Simulation summary

Calculations on a (1 0 0)-oriented MoIr8 surface in I4/mmm (16.3 Å thick layer) with HSE (remark: doubtful: it includes the strain energy of another functional's geometry) yield a surface formation energy of 3.41 J/m².
With PET-MAD-S 1.6 (machine-learned potential), we obtain for a (1 0 0)-oriented SrAgCu surface in I-4m2 (4.3 Å thick layer) a surface formation energy of 0.82 J/m².
Calculations on Hg substituting for Al (site 3 of 4) in GaAl2N2As in P3m1 (1 in 16) with GGA-PBEsol (remark: doubtful) yield an energy of substitution of 3.29 eV.
Calculations on a (1 1 0)-oriented Zr3Mn2Au surface in P4/mmm (8.9 Å thick layer) with GGA-PBEsol yield an average nearest-neighbor distance of 2.667 angstrom, a distance between the top and bottom atomic planes of the slab of 6.822 angstrom and a shortest interatomic distance of 2.565 angstrom.